First-principles data

With DFT (LDA), we obtain for triclinic PtZrS₄ (space group P1̄) (remark: doubtful: it includes the strain energy of another functional's geometry) a relative energy vs. P2/m ordering of -32.42 meV atom⁻¹.
With SCAN, we obtain for orthorhombic NbTaHf₂C₄ (space group Imma) (ordered Imma structure with 62% unlike-atom pairs) (remark: doubtful: it includes the strain energy of another functional's geometry) a relative energy vs. P2/m ordering of 7.691 meV atom⁻¹.
With PET-OMAD-S (machine-learned potential), we obtain for monoclinic W₂NbTa (space group C2/m) (ordered C2/m structure with 44% unlike-atom pairs) a relative energy vs. P2/m ordering of -1.601 meV atom⁻¹.
With SCAN, we obtain for trigonal Sc₂YN₃ (space group P3̄m1) (remark: doubtful: it includes the strain energy of another functional's geometry) a relative energy vs. P2/m ordering of -18.03 meV atom⁻¹.
Calculations on WMo3 (space group C2/m) (Immm order) with EAM (force field) yield a relative energy vs. P2/m ordering of 1.703 meV atom⁻¹.
With MACE-MPA-0 (machine-learned potential), we obtain for monoclinic NbTaO₅ (space group P2₁/m) a relative energy vs. P2/m ordering of 1.338 meV atom⁻¹.
With DFT-PBEsol, we obtain for trigonal Li₂NaF₃ (space group P3̄m1) a relative energy vs. P2/m ordering of -23.69 meV atom⁻¹.
With TPSS, we obtain for Hf2TiNbN4 (space group Imma) (Imma order with 46% unlike pairs) (remark: doubtful: it includes the strain energy of another functional's geometry) a relative energy vs. P2/m ordering of 0.417 meV atom⁻¹.
Calculations on Ge3SiO8 (space group Cc) with rigid-ion Morse (force field) yield a relative energy vs. P2/m ordering of 0.886 meV atom⁻¹.
Calculations on orthorhombic AlGaY₂N₄ (space group Imma) (ordered Imma structure with 46% unlike-atom pairs) with AM05 (remark: doubtful: it includes the strain energy of another functional's geometry) yield a relative energy vs. P2/m ordering of 8.037 meV atom⁻¹.